Computed values

According to TASK on r²SCAN geometries, β-phase Ga<sub>2</sub>O<sub>3</sub> (C2/m) at a doping level of 3.2×10²¹ cm⁻³ (F substituting for 5.56% of the O atoms) (ordered neutral dopants, 3 Ga neighbors (1 tetrahedral), undoped-host lattice (r2SCAN), site sym. m, w/o SOC) (remark: the same calculation in HSE06 missed its lab check; another form is close in energy, and other methods may prefer it) has a theoretical energy gap change due to doping, between the band edges of host character of -0.213 eV. At the TASK on r²SCAN geometries level, silicon-doped InP (F-43m) with a dopant concentration of 3.1×10²⁰ atoms/cm³ (1.56% of the phosphorus replaced) (ordered neutral dopants, r2SCAN+rVV10 lattice parameters of the pristine host, spin-orbit coupling neglected) (remark: the same calculation in HSE06 missed its lab check) shows a theoretical energy gap change due to doping, between the band edges of host character of -0.075 eV. At the LAK on r²SCAN geometries level, Fd-3m Ge_(1−x)Ga_x with x = 0.463% (2.0×10²⁰ substitutional Ga atoms per cm³) (periodic dopants in the neutral charge state, undoped r2SCAN lattice vectors, spin-orbit effects omitted, bottom of the conduction band taken at L) (remark: the same calculation in HSE06 missed its lab check) shows a theoretical energy gap change due to doping, between the band edges of host character of -0.015 eV. According to TASK on r²SCAN geometries, Fd-3m Ge_(1−x)C_x with x = 1.85% (8.1×10²⁰ substitutional C atoms per cm³) (periodic dopants in the neutral charge state, undoped r2SCAN lattice vectors, spin-orbit effects omitted, bottom of the conduction band taken at L) (remark: the same calculation in HSE06 missed its lab check; other states lie between the host-like edges; the band edge that is followed isn't the host's outermost in this method; the doped cell is a semimetal) has a theoretical energy gap change due to doping, between the band edges of host character of -0.276 eV.